formula; method; valence-band offset (film minus the substrate) [eV]; conduction-band offset (film minus the substrate) [eV]
P6_3mc GaN(11-20)/F-43m ZnS(110), fit 2; r²SCAN+rVV10 with HSE06 band edges; -0.564; -0.768
I-42d SiO2(100) on R-3m BaTiF6(01-12); r²SCAN+rVV10 with HSE06 band edges; 1.06; 2.25
P-4m2 AlInAs2(100) [zincblende (110)]/Fm-3m PbS(100), fit 4; r²SCAN+rVV10 with HSE06 band edges; 0.123; 1.08
I4/mmm Ca4P2O(001)/Fd-3m Si(110), fit 4; r²SCAN+rVV10 with HSE06 band edges; -1.28; -0.356
R-3m SrCN2(01-12)/I-42d CuInSe2(110); r²SCAN+rVV10 with HSE06 band edges; -1.75; 1.91
F-43m InAs(110)/Fm-3m SrO(100); r²SCAN+rVV10 with HSE06 band edges; 1.34; -3.14
Fm-3m BaO(100)/R-3m Ba3As2O8(01-12); r²SCAN+rVV10 with HSE06 band edges; 2.65; -0.391
Fm-3m KCl(100)/I4_1/amd YPO4(110), fit 2; r²SCAN+rVV10 with HSE06 band edges; 0.249; -1.03
R-3m RbLaS2(10-14)/Fm-3m LiH(100); r²SCAN+rVV10 with HSE06 band edges; -0.418; -0.954
R3m GeTe(11-20)/I-42d CuGaSe2(101); r²SCAN+rVV10 with HSE06 band edges; 0.751; 0.0927
Fm-3m LiI(100) on Pm-3m SrTiO3(100); r²SCAN+rVV10 with HSE06 band edges; 1.78; 3.41
Pa-3 MgTe2(100)/P3_121 Se(10-10); r²SCAN+rVV10 with HSE06 band edges; -0.0931; 0.0743